Calculated properties

crystal  space group  theory  atomic volume [Å^3/atom]
sodium calcium gadolinium fluoride (NaCa$_{6}$GdF$_{16}$)  P-6m2  r²SCAN0  12.0
NbNiAl  F-43m  r²SCAN  15.8